Co$_{2}$PtPdCuSi (space group Pmm2), superlattice with 1/1 periodicity
functional: r2SCAN meta-GGA
remark: doubtful: it includes the strain energy of another functional's geometry
formation energy: 0.02 eV per atom

Ta2VRu (space group P4/mmm)
functional: r2SCAN meta-GGA
formation energy: -0.35 eV per atom

powellite (CaMoO$_{4}$)
functional: MS-PBEl
remark: doubtful: it includes the strain energy of another functional's geometry
formation energy: -2.49 eV per atom
measured: formation enthalpy = -1541.4 kJ/mol (single crystal, 298 K)

Ir$_{2}$Co$_{3}$Ni$_{3}$ (space group Pmn2$_{1}$), superlattice with 2/2 periodicity
functional: DFT (PBEsol)
formation energy: 0.02 eV per atom

ordered RbTe$_{0.5}$Se$_{0.5}$S$_2$ (space group P1)
functional: PET-OMAD-S (machine-learned potential)
formation energy: -0.53 eV per atom

PtRhIn4 (space group P4/mmm), 1 + 1 superlattice
functional: r2SCAN meta-GGA
formation energy: -0.50 eV per atom

Pt10CdIn (space group Cmmm), 1 + 1 superlattice
functional: SevenNet-0 (machine-learned potential)
formation energy: -0.14 eV per atom

ordered AlSb$_{0.5}$As$_{0.5}$ (space group Cmmm), superlattice with 1/1 periodicity
functional: DFT (PBEsol)
formation energy: -0.19 eV per atom

Ti$_{2}$Pd$_{3}$Pt$_{3}$ (space group R$\bar{3}$m), superlattice with 1/1 periodicity
functional: r2SCAN meta-GGA
formation energy: -0.82 eV per atom

In4SeS (space group R3m), 1 + 1 superlattice
functional: DFT (PBEsol)
formation energy: -0.29 eV per atom

Ca2LiCdGa6 (space group P-4m2), 2 + 2 superlattice
functional: DFT (PBEsol)
formation energy: -0.40 eV per atom

NbMoNi$_{6}$ (space group P$\bar{3}$m1), superlattice with 2/2 periodicity
functional: DFT (PBEsol)
formation energy: -0.19 eV per atom

Mo$_{4}$Co$_{2}$CuNi (space group Pmm2), superlattice with 2/2 periodicity
functional: PET-OMat-S (machine-learned potential)
formation energy: 0.08 eV per atom

Sr$_{4}$CdInSi$_{2}$ (space group Pmm2), superlattice with 2/2 periodicity
functional: PET-OMAD-S (machine-learned potential)
formation energy: -0.39 eV per atom

InBiV2O8 (space group I-4), 1 + 1 superlattice
functional: DFT (PBEsol)
formation energy: -1.97 eV per atom

Fe$_{2}$CoPdNi$_{4}$ (space group P4/mmm), superlattice with 1/1 periodicity
functional: MACE-MPA-0 (machine-learned potential)
formation energy: -0.05 eV per atom

MgYCuAs$_{2}$ (space group P3m1)
functional: PET-OMAD-S (machine-learned potential)
formation energy: -0.83 eV per atom

Y2PdAl (space group Amm2)
functional: DFT-LDA
remark: doubtful: it includes the strain energy of another functional's geometry
formation energy: -0.61 eV per atom

InSnCu$_{2}$ (space group P$\bar{3}$m1), superlattice with 2/2 periodicity
functional: PET-OMAD-S (machine-learned potential)
formation energy: -0.02 eV per atom

PtMn$_{2}$Ni$_{2}$ (space group P4/m), superlattice with 1/1 periodicity
functional: r2SCAN meta-GGA
formation energy: -0.36 eV per atom

Mg$_{2}$LiY (space group P4/mmm), superlattice with 2/2 periodicity
functional: MACE-MPA-0 (machine-learned potential)
formation energy: -0.07 eV per atom

Ba2HFI2 (space group P-4m2), 1 + 1 superlattice
functional: r2SCAN meta-GGA
formation energy: -2.41 eV per atom

TiNiGe (space group Pnma)
functional: r2SCAN meta-GGA
formation energy: -0.71 eV per atom

Ta$_{3}$Fe (space group Cmcm)
functional: PET-OMat-S (machine-learned potential)
formation energy: 0.00 eV per atom